First-principles data

Compound	Space group	System	Method	Cell volume per atom [Å^3/atom]
CoNiGe₂Si₂	R3m, rhombohedral	under an applied pressure of 5 GPa	PBEsol	13.3
BeCd₄Se₃Te₂	Imm2, orthorhombic	-	r2SCAN	28.8